1T-HfS2 (space group P-3m1), sheet, 3 layers by DFT (LDA) -> calculated minimum vertical band gap 1.752 eV
ordered Mg0.25Zn0.75O (space group Pm-3m, no. 221) by DFT-PBE -> elastic-constant Debye temperature TD 548.2 K
GeSi5 (space group P3m1, no. 156), substitutional indium impurity at the germanium site (site 2 of 2), on 1 of 6 sublattice sites by GFN1-xTB (tight binding) -> calculated largest spacing between adjacent energy levels near the Fermi level 0.233 eV, calculated occupied-unoccupied gap 0.000 eV
ordered Sn0.5Ge0.5O (space group P4/nmm, no. 129), neutral germanium vacancy, supercell of 32 atoms by r2SCAN+rVV10 -> avg. 1NN radial relaxation around the defect (+ outward, − inward) 0.229 Å, largest displacement of a host atom 0.232 Å
rock-salt HfN (space group Fm-3m), C substituting for N, 1 in 16 by DFT-PBEsol -> density of states within about 0.4 eV of the Fermi energy 0.298 states/eV per atom
ordered Sn0.5Si0.5O2 (space group C2, no. 5) by DFT-PBE -> formation energy per atom -1.98 eV/atom
Hf2AgCd (space group P4mm, no. 99), biaxially strained by -1.5% in the (001) plane by vdW-DF-C09 -> density of states within about 0.4 eV of the Fermi energy 0.495 states/eV per atom
cubic perovskite BaZrO3 by B3LYP -> calculated largest spacing between adjacent energy levels near the Fermi level 5.125 eV, calculated occupied-unoccupied gap 5.125 eV [measured: band gap 5.3 eV (cubic perovskite)]
Ag, gold at a substitutional site, on 1 of 27 sublattice sites by SCAN (remark: doubtful) -> density of states within about 0.4 eV of the Fermi energy 0.262 states/eV per atom
ZrSn3Se8 (space group P-3m1, no. 164) by PET-MAD-S 1.6+D3(BJ) (machine-learned potential) -> elastic tensor component C44 10.24 GPa, Voigt-Reuss-Hill Poisson ratio ν_VRH 0.269
W2Ni(110) (space group I4/mmm, no. 139), slab thickness = 9.0 Å by RPBE -> density of states within about 0.2 eV of the Fermi energy 1.750 states/eV per atom
Ta2O5, (010)-cut slab, thickness ≈ 13 Å by DFT-PBE -> conduction band minimum below the vacuum level 4.58 eV